Calculated properties

Formula, Space group, Theory, Remark, Result
Tl₂NiSe₂, No. 55, r2SCAN+rVV10, -, energy of formation -0.39 eV/atom
BaPtCd, No. 216, r2SCAN+rVV10, -, net moment 0.00 μB/atom
ThBe2Sn2, P-3m1, r2SCAN, -, volume 21.5 Å³/atom
Rb₂ZnGeSe₄, No. 82, r2SCAN, -, net moment 0.00 μB/atom
Zn3AlAsTe3, R3m, r2SCAN+rVV10, without LO-TO splitting, top optical phonon 355 cm-1
YbAg5, P6/mmm, r2SCAN, -, shear modulus 29 GPa; Young's modulus 77 GPa
KCaBr₃ (potassium calcium bromide), No. 63, r2SCAN+rVV10, -, energy of formation -2.21 eV/atom
NbMnGe, No. 189, r2SCAN, -, net moment 0.00 μB/atom